We ran DFT (LDA) on LaIr5 intermetallic (P6/mmm) and found that its density of states within about 0.2 eV of the Fermi level is 1.325 states/eV per atom. We ran GFN1-xTB (tight binding) on MoNbS2Se2 (P-6m2) (+1.5% biaxial strain in the (0001) plane) and found that its density of states within about 0.2 eV of the Fermi level is 0.864 states/eV per atom, its energy relative to the unstrained cell is 3.875 meV/atom and its mean in-plane stress, positive in tension is 2.183 GPa. We ran DFT-PBEsol on palladium diarsenide (I4/mmm) (+2.4% biaxial strain in the (001) plane) and found that its density of states within about 0.2 eV of the Fermi level is 0.406 states/eV per atom and its mean Fermi velocity is 7.970 10⁵ m/s. When AuCd (Pm-3m) (on the lattice of AuZn) is calculated with DFT-PBE, the density of states within about 0.2 eV of the Fermi level is 0.227 states/eV per atom and the mean Fermi velocity is 15.40 10⁵ m/s. We ran DFT-PBEsol on β-Ni4Mo and found that its density of states within about 0.2 eV of the Fermi level is 1.017 states/eV per atom. We ran DFT-r2SCAN on sodium lanthanum ruthenium oxide (NaLaRu2O6) (Amm2) (+3% biaxial strain in the (001) plane) and found that its density of states within about 0.2 eV of the Fermi level is 0.354 states/eV per atom, its spin polarisation near the Fermi level is 5.75 % and its largest spin moment on one atom is 0.939 μB. We ran PBE+D3(BJ) on Fe4S3Te (P4mm) (+3% biaxial strain in the (001) plane, other dimensions held) (remark: doubtful) and found that its density of states within about 0.2 eV of the Fermi level is 0.623 states/eV per atom, its energy relative to the unstrained cell is 19.44 meV/atom and its mean in-plane stress, positive in tension is 6.110 GPa. When hafnium tungsten titanium silicide (HfWTi2Si4) (Pm) is calculated with LAK, the density of states within about 0.2 eV of the Fermi level is 0.469 states/eV per atom.